First-principles data

| Compound | Symmetry | Case | experiment | Theory | Result |
|---|---|---|---|---|---|
| rhombohedral InAlO3 | R32, rhombohedral | - | - | MACE-MPA-0 (machine-learned potential) | elastic constant C44 79.93 GPa; Poisson's ratio (Hill average) 0.299; longitudinal speed of sound in a polycrystal 7.199 km/s; transverse speed of sound in a polycrystal 3.855 km/s; elastic Debye temperature 579.1 K |
| tetragonal Mn3Co3Ni4 | P4mm, tetragonal | - | - | MEAM (force field) | elastic constant C44 83.17 GPa |
| FeNi2 | I4/mmm | - | - | MEAM (force field) | elastic constant C44 82.55 GPa |
| tetragonal In2AgSn | P4/mmm, tetragonal | - | - | PET-OMat-S (machine-learned potential) | elastic constant C44 6.90 GPa; Poisson's ratio (Hill average) 0.415; longitudinal speed of sound in a polycrystal 2.725 km/s; transverse speed of sound in a polycrystal 1.036 km/s; elastic Debye temperature 119.9 K |
| PbTiO2S | P4/mmm | - | - | MACE-MPA-0 (machine-learned potential) | elastic constant C44 35.60 GPa; Poisson's ratio (Hill average) 0.270; longitudinal speed of sound in a polycrystal 5.304 km/s; transverse speed of sound in a polycrystal 2.979 km/s; elastic Debye temperature 394.6 K |
| fcc Cu | - | - | C44 75.4 GPa (fcc), Poisson's ratio 0.343 (A1 (fcc)), longitudinal speed of sound 4660 m/s (sheet, grade M-1, acoustic wave velocities), transverse speed of sound 2.25 km/s (torsion wave in bar), Debye temperature 344 K (fcc, 0 K, from elastic constants) | revPBE | elastic constant C44 73.40 GPa; Poisson's ratio (Hill average) 0.333; longitudinal speed of sound in a polycrystal 4.710 km/s; transverse speed of sound in a polycrystal 2.355 km/s; elastic Debye temperature 340.6 K |
| hexagonal Pd6Ge2Si | P-6, hexagonal | - | - | PET-OMat-S (machine-learned potential) | elastic constant C44 72.02 GPa |
| tetragonal Fe3PtCo | P4mm, tetragonal | - | - | MACE-MPA-0 (machine-learned potential) | elastic constant C44 119.1 GPa |
| trigonal Ga2PAs | P3m1, trigonal | lattice parameters set to In2PAs values | - | PET-OMat-S+D3(BJ) (machine-learned potential) | elastic constant C44 29.71 GPa; Poisson's ratio (Hill average) -0.041; longitudinal speed of sound in a polycrystal 4.072 km/s; transverse speed of sound in a polycrystal 2.935 km/s; elastic Debye temperature 314.7 K |
| Ga6O | R-3m | - | - | MACE-MPA-0 (machine-learned potential) | elastic constant C44 16.93 GPa; Poisson's ratio (Hill average) 0.281; longitudinal speed of sound in a polycrystal 3.777 km/s; transverse speed of sound in a polycrystal 2.086 km/s; elastic Debye temperature 249.9 K |
| trigonal Ba2SrO3 | P-3m1, trigonal | - | - | SevenNet-l3i5 (machine-learned potential) | elastic constant C44 40.61 GPa |
| CuAu-type InGaP2 | - | - | - | SevenNet-l3i5 (machine-learned potential) | elastic constant C44 44.80 GPa; Poisson's ratio (Hill average) 0.248; Vickers hardness (empirical estimate) 5.714 GPa; longitudinal speed of sound in a polycrystal 5.098 km/s; transverse speed of sound in a polycrystal 2.950 km/s; elastic Debye temperature 340.2 K |
| half-Heusler MgCuSn | - | - | - | PBE+D3(BJ) | elastic constant C44 46.85 GPa; Poisson's ratio (Hill average) 0.238; longitudinal speed of sound in a polycrystal 4.656 km/s; transverse speed of sound in a polycrystal 2.728 km/s; elastic Debye temperature 332.3 K |
| TaSiC2 | P3m1 | - | - | PET-OMat-S (machine-learned potential) | elastic constant C44 45.21 GPa |
| rhombohedral RbLuAsI | R3m, rhombohedral | - | - | MACE-MPA-0 (machine-learned potential) | elastic constant C44 3.19 GPa; Poisson's ratio (Hill average) 0.321; longitudinal speed of sound in a polycrystal 2.109 km/s; transverse speed of sound in a polycrystal 1.083 km/s; elastic Debye temperature 110.8 K |
| TaNbC2 | P-6 | - | - | PET-MAD-S 1.6 (machine-learned potential) | elastic constant C44 151.7 GPa; Poisson's ratio (Hill average) 0.270; longitudinal speed of sound in a polycrystal 6.705 km/s; transverse speed of sound in a polycrystal 3.761 km/s; elastic Debye temperature 541.1 K |
| trigonal SnGe7 | P3m1, trigonal | - | - | GFN1-xTB (tight binding) | elastic constant C44 23.87 GPa |
| L12 Ni3Pt | - | - | - | r²SCAN | elastic constant C44 104.1 GPa; largest spin moment on one atom 0.827 μB; Poisson's ratio (Hill average) 0.324; longitudinal speed of sound in a polycrystal 5.180 km/s; transverse speed of sound in a polycrystal 2.644 km/s; elastic Debye temperature 386.3 K |
| trigonal Cu2InScO4 | P-3m1, trigonal | - | - | MACE-MPA-0 (machine-learned potential) | elastic constant C44 15.23 GPa; Poisson's ratio (Hill average) 0.366; longitudinal speed of sound in a polycrystal 5.684 km/s; transverse speed of sound in a polycrystal 2.611 km/s; elastic Debye temperature 365.7 K |
| tetragonal PtPbSeTe | P4/mmm, tetragonal | - | - | PET-OMAD-S (machine-learned potential) | elastic constant C44 6.99 GPa; Poisson's ratio (Hill average) 0.361 |
| rhombohedral ZnAl7 | R-3m, rhombohedral | - | - | PET-MAD-S 1.6 (machine-learned potential) | elastic constant C44 30.88 GPa |
| cubic Hf | Fm-3m, cubic | - | Hf (hcp, P63/mmc): Poisson's ratio 0.26, longitudinal speed of sound 3.671 km/s (293 K), transverse speed of sound 2000 m/s | PBEsol | elastic constant C44 66.37 GPa; Drude plasma energy (mean over directions) 6.653 eV; resistivity times mean free path, ρλ (mean over directions) 5.867 10⁻¹⁶ Ω m²; Poisson's ratio (Hill average) 0.311; longitudinal speed of sound in a polycrystal 3.539 km/s; transverse speed of sound in a polycrystal 1.855 km/s |
| hexagonal NaRu3Si2 | P6/mmm, hexagonal | - | - | PET-OMat-S (machine-learned potential) | elastic constant C44 95.20 GPa |
| tetragonal RbBiRu2O6 | P4/mmm, tetragonal | - | - | MACE-MPA-0 (machine-learned potential) | elastic constant C44 59.51 GPa; Poisson's ratio (Hill average) 0.338; longitudinal speed of sound in a polycrystal 5.571 km/s; transverse speed of sound in a polycrystal 2.758 km/s; elastic Debye temperature 394.1 K |
| tetragonal Y4Sb2O | I4/mmm, tetragonal | - | - | MACE-MPA-0 (machine-learned potential) | elastic constant C44 20.43 GPa |
| hexagonal GaNbC2 | P6_3mc, hexagonal | - | - | PET-OMat-S (machine-learned potential) | elastic constant C44 36.60 GPa; Poisson's ratio (Hill average) 0.343; longitudinal speed of sound in a polycrystal 6.179 km/s; transverse speed of sound in a polycrystal 3.021 km/s; elastic Debye temperature 420.8 K |
| Cs2LiGaCl6 | P4/mmm | - | - | SevenNet-l3i5 (machine-learned potential) | elastic constant C44 10.58 GPa |
| Li2SrGa2 | I4/mmm | - | - | PET-OMat-S (machine-learned potential) | elastic constant C44 12.44 GPa |
| trigonal PdNi | P-3m1, trigonal | - | - | PET-OMat-S (machine-learned potential) | elastic constant C44 39.53 GPa; Poisson's ratio (Hill average) 0.369; longitudinal speed of sound in a polycrystal 4.860 km/s; transverse speed of sound in a polycrystal 2.216 km/s; elastic Debye temperature 314.1 K |
| tetragonal MgCdZn2O4 | P-42m, tetragonal | - | - | SevenNet-0 (machine-learned potential) | elastic constant C44 53.44 GPa |
| LiCuI2 | P4/mmm | - | - | SevenNet-l3i5 (machine-learned potential) | elastic constant C44 16.72 GPa |
| rhombohedral MgZnGe2O6 | R3, rhombohedral | - | - | rigid-ion Morse (force field) | elastic constant C44 60.00 GPa; Poisson's ratio (Hill average) 0.295; longitudinal speed of sound in a polycrystal 7.433 km/s; transverse speed of sound in a polycrystal 4.005 km/s; elastic Debye temperature 621.5 K |